DFT results

ωB97M-V//r²SCAN+rVV10 gives the reaction Hf(NEtMe)4 → HfC12H32N4(H)* (in which the surface's O-H bond parts, with what it took from the surface in brackets; Hf(NEtMe)4 = tetrakis(ethylmethylamido)hafnium) at a full inhibitor layer of ethanol (bound by EtOH + OH* → C2H5O* + H2O; 5.9 per nm²), less one molecule per cell, on amorphous HfO2 surface with an OH density of 6.7 nm⁻² (1.19 nm² supercell) (remark: not checked against measurements; an unconfirmed saddle; crowded by its periodic images; one patch of a glass that a learned potential made) an Ea from the adsorbed state of 0.79 eV.